When cubic Zn-Al compound Zn3Al in Pm-3m is calculated with GGA-PBEsol, the intrinsic resistivity at 300 K is 4.2 μΩ-cm.

When trigonal In3TePS in P3m1 is calculated with GGA-PBEsol, the intrinsic resistivity at 300 K is 19.6 μΩ-cm.

We ran r²SCAN on hexagonal Sc-Zn compound ScZn2 in P-62m and found that its intrinsic resistivity at 300 K is 32.2 μΩ-cm.

We ran r²SCAN on orthorhombic NbWSi (niobium tungsten silicide) in Fmmm and found that its intrinsic resistivity at 300 K is 48.4 μΩ-cm.

When tetragonal Ti-Nb-Au compound Ti3Nb2Au in P4/mmm is calculated with GGA-PBEsol (remark: doubtful), the intrinsic resistivity at 300 K is 68.4 μΩ-cm.

When tetragonal Mg-Pt-Sn compound MgPt6Sn in P4/mmm is calculated with GGA-PBEsol, the intrinsic resistivity at 300 K is 26.1 μΩ-cm.

We ran GGA-PBEsol on CaLuGaSi in Amm2 and found that its intrinsic resistivity at 300 K is 46.4 μΩ-cm.

We ran GGA-PBEsol on orthorhombic MoAlSi (molybdenum aluminum silicide) in Fdd2 and found that its intrinsic resistivity at 300 K is 31.2 μΩ-cm.